Simulation summary

Compound	Symmetry	System	Theory	Remark	Result
InScN2	P3m1	-	revPBE	-	electron band mass 0.20 mₑ
trigonal W₄S₃Se₅	P3m1, No. 156	+2% (0001) biaxial strain	optB88-vdW	-	calculated direct band gap 0.934 eV
hexagonal BN (boron nitride)	P6₃/mmc, No. 194	+2.4% (0001) biaxial strain	DFT-PBEsol	doubtful	direction-averaged hole mass mh (harmonic mean) 1.169 mₑ
orthorhombic KYIn₂Sb₂	Pmm2, No. 25	under 3 GPa	DFT-PBE	-	cell length a 3.336 Å; unit-cell parameter b 4.863 Å; lattice constant c 10.27 Å; density ρ 5.992 g/cc; average nearest-neighbor distance 3.067 Å
cubic GeSiO₄	F4̄3m, No. 216	-	MACE-MPA-0 (machine-learned potential)	-	formation energy from the elements -2.33 eV atom⁻¹
monoclinic Fe₃Pt₅	Pm, No. 6	-	AM05	-	density of electronic states g(E) within roughly 0.2 eV on either side of the Fermi level 0.925 states/eV per atom; spin polarization near the Fermi level -26.29 %; maximum site-projected spin moment 2.926 μ_B
HfSnS4	Imma	-	MACE-MPA-0 (machine-learned potential)	-	volume per atom 23.9 Å3/atom
NbZr2O6	I4/mmm	+3.6% biaxial strain in the (110) plane, other dimensions held	DFT-PBE	-	density of electronic states g(E) within roughly 0.2 eV on either side of the Fermi level 0.607 states/eV per atom; strain energy 48.68 meV per atom; average in-plane stress (tensile positive) 18.75 GPa